GGA-PBEsol run on BaGe5 (space group P6/mmm, #191), wavelength: 800, thickness: 10 finished: chroma = 1, solar absorptance of a flat surface = 28 %, daylight transmission through a film of thickness 10 nm = 21 %, width of the spectral range with hyperbolic behavior = 0.70 eV